Simulation summary

We ran HSE12s on a neutral Au vacancy (14-fold site) in CaPd2Au10 intermetallic (No. 2) (26-atom cell) and found that its near-Fermi-level density of states (DOS, window half-width ≈ 0.4 eV) is 0.261 states/eV per atom.

When Te (No. 19) is calculated with HISS+SOC, the theoretical E_gap is 0.83 eV. In the lab, Te (phase not stated) shows a band gap of 0.32 eV (linear extrapolation to 0 K, conductivity and Hall effect).

We ran HSE12 on a thin (100)-oriented layer of strontium manganese silicide SrMnSi (about 10 Å thick (on the ordered crystal's own axes), with La for the outermost Sr) and found that its near-Fermi-level density of states (DOS, window half-width ≈ 0.2 eV) is 0.354 states/eV per atom, its electron spin polarization in an energy window around EF is -12.99 % and its max. atomic spin moment ms is 3.727 μB.

When the (10-10) facet of cesium indium bromide CsInBr3 (No. 148) (4.7 Å film) is calculated with HISS, the theoretical E_gap is 2.96 eV.

When the (1 1 0) facet of thortveitite-type Mn2As2O7 (5.2 Å film) is calculated with PBEsol (remark: not the ground state; doubtful: the result may have an error that comes from the set-up or the analysis), the max. atomic spin moment ms is 4.173 μB.

We ran r2SCAN on a neutral Li interstitial in TaMo2Si2C5 (No. 156) (40-atom cell) and found that its largest atomic shift in the host crystal is 0.679 Å.

When the chromium manganese cobalt silicide CrMnCoSi (No. 216) is calculated with PBEsol (remark: doubtful), the ΘD (elastic) is 564.9 K.

When a substitutional W impurity at the Nb site in TiNbCo6 intermetallic (No. 187) (1 in 6) is calculated with r²SCAN+SOC (remark: doubtful: it includes the strain energy of another functional's geometry), the energy of substitution is 0.24 eV.

When a (100) film of SrPdAl3 (about 13 Å thick, with Ga for the outermost Al) is calculated with HISS, the theoretical E_gap is 0.00 eV.

When the (1 1 0) facet of Mn3Fe3Ni4 intermetallic (No. 123) (6.9 Å film) is calculated with HSE06 (remark: doubtful: it includes the strain energy of another functional's geometry), the specific surface energy is 1.15 J/m2.

When the (1 0 0) facet of Mg8Bi intermetallic (No. 139) (4.9 Å film) is calculated with r2SCAN, the work function Φ is 3.53 eV.

When MgBeSe2 (I-42d) is calculated with HSE06, the theoretical E_gap is 3.65 eV.

We ran optB88-vdW on the (0 1 0) facet of WIrCo2 intermetallic (No. 63) (8.9 Å film) (remark: doubtful) and found that its work function Φ is 4.73 eV.

We ran r2SCAN on Hf4InGeN2 (No. 187) and found that its unit cell dimension a is 3.229 Å and its unit-cell edge length c is 14.06 Å.

We ran PBEsol+SOC on the (110) surface of MoMnFeAl (F-43m) (4.1 Å film) and found that its net spin moment is 0.79 Bohr magnetons per atom.

We ran HSE06 on the (1 0 0) facet of PtSiS (No. 29) (5.8 Å film) and found that its CBM depth below vacuum is 4.04 eV.

When a neutral Si self-interstitial in ordered Sn0.5Ge0.0625Si0.4375 (No. 81) (32-atom cell) is calculated with GW (G0W0 from HSE06) (remark: doubtful), the theoretical maximum gap around the Fermi energy is 0.266 eV and the theoretical gap between the highest occupied and lowest unoccupied levels is 0.266 eV.

When a neutral B self-interstitial in Sc3Ir3BGe2 (No. 157) (27-atom cell, from the pure elements) is calculated with MACE-MPA-0 (machine-learned potential), the formation energy E_f is 0.92 eV.

We ran PBEsol on the (1 1 0) facet of MgY3Pd2CuAl2 (No. 38) (5.7 Å film) and found that its near-Fermi-level density of states (DOS, window half-width ≈ 0.2 eV) is 0.720 states/eV per atom.

We ran HSE06 on Cd3Zn2Te4Se (Cm) and found that its crystallographic density Dx is 5.606 g cm⁻³, its average nearest-neighbor distance ⟨dNN⟩ is 2.670 Å, its unit cell dimension a is 14.73 Å, its lattice constant b is 4.449 Å, its unit-cell edge length c is 10.97 Å and its angle β between the conventional lattice vectors a and c is 119.4 °.

When the (11-20) facet of lanthanum cobalt silicide La2CoSi (No. 160) (6.1 Å film) is calculated with r2SCAN, the specific surface energy is 1.00 J/m2.

When the (0001) facet of tin selenide Sn2Se3 (No. 167) (6.5 Å film) is calculated with TM, the CBM depth below vacuum is 4.32 eV.

We ran PBEsol on Ti5Ge3O (No. 193) and found that its near-Fermi-level density of states (DOS, window half-width ≈ 0.4 eV) is 0.567 states/eV per atom.

We ran PBEsol on a thin (110)-oriented layer of MgYPdAu intermetallic (about 12 Å thick) and found that its unit cell dimension a is 4.775 Å, its lattice constant b is 6.753 Å, its average nearest-neighbor distance ⟨dNN⟩ is 2.830 Å and its distance between the outermost atomic planes is 9.735 Å.

We ran PBEsol on the (1 1 0) facet of Y3Te2Se (No. 139) (8.9 Å film) and found that its work function Φ is 2.77 eV.

When C substituting for B in FeNiB (Pnma) (1 in 8) is calculated with LDA, the near-Fermi-level density of states (DOS, window half-width ≈ 0.4 eV) is 0.672 states/eV per atom, the electron spin polarization in an energy window around EF is -43.91 %, the total spin moment per cell is 18.7 μB and the max. atomic spin moment ms is 2.240 μB.

We ran AM05 on the (001) surface of Ba7GaBi2O2 (I4/mmm) (14.4 Å film) (remark: doubtful: it includes the strain energy of another functional's geometry) and found that its specific surface energy is 0.32 J/m2.

When a substitutional Nb impurity at the Al site in RuAl2 intermetallic (No. 139) (1 in 18) is calculated with PBEsol (remark: doubtful), the total spin moment per cell is 0.448 μB and the max. atomic spin moment ms is 0.104 μB.

When the palladium telluride PdTe5 (No. 10) is calculated with PET-OMat-S (machine-learned potential), the cell volume per atom is 29.7 Å³/atom.

We ran HSE06 on a (001) film of Sr3Rh4Zn2 (about 8 Å thick (on the ordered crystal's own axes)) and found that its near-Fermi-level density of states (DOS, window half-width ≈ 0.2 eV) is 0.509 states/eV per atom.

When the molybdenum niobium vanadium selenide Mo2NbVSe8 (No. 25) is calculated with PBEsol, the theoretical E_gap is 0.00 eV.

When the (11-20) facet of η-Ti3N2 (No. 166) (8.9 Å film) is calculated with r2SCAN, the specific surface energy is 2.85 J/m2.